DFT results

amorphous indium gallium zinc oxide with an atomic ratio of In:Ga:Zn = 2:1:1, 36 In atoms, defect-free, quenched sample 8 / r2SCAN (remark: not checked against measurements; a learned potential made the glass) / standard deviation over atoms of the initial-state In 1s shift: 0.29 eV / lowest initial-state In 1s binding-energy shift (relative to their mean): -0.63 eV / highest initial-state In 1s binding-energy shift (relative to their mean): 0.57 eV